[PBE0-D3(BJ) on r2SCAN+rVV10 geometries] amorphous As2Se3, one NH3 molecule, at one cell's bottleneck, centred 2.27 Å from the nearest atom of the undisturbed glass, closest contact H to Se 2.64 Å (remark: not checked against measurements; a learned potential made the glass; a lower path may be missing): permeation barrier (highest point on the lowest-barrier path through the glass, relative to the free gas) = 0.32 eV, energy barrier for diffusion along the easiest path through the glass (highest point minus lowest-energy site) = 1.11 eV
[PBE0-D3(BJ) on r2SCAN+rVV10 geometries] non-crystalline Hf2Si2O5N2, one Ar atom, at one cell's bottleneck, in a ring of 4 Hf, 1 Si and 5 O atoms, centred 1.85 Å from the nearest atom of the undisturbed glass, closest contact Ar to Hf 2.42 Å (remark: not checked against measurements; a learned potential made the glass; bonds of the glass change): permeation barrier (highest point on the lowest-barrier path through the glass, relative to the free gas) = 4.36 eV, energy barrier for diffusion along the easiest path through the glass (highest point minus lowest-energy site) = 3.41 eV